Simulation summary

Hafnium replacing titanium (site 3 of 3) in orthorhombic Ru<sub>6</sub>NbTa<sub>2</sub>Ti<sub>3</sub> (space group Fmm2) (1 in 6) was studied in PET-OMat-S (machine-learned potential), where its substitution energy E<sub>sub</sub> equals 0.1 eV.
In substituting for Si (5-fold site) in La2Pt4CuSi3 (space group C222) (1 in 9) was studied in rev-vdW-DF2 (remark: doubtful: it includes the strain energy of another functional's geometry), where its substitution energy E<sub>sub</sub> equals 0.8 eV.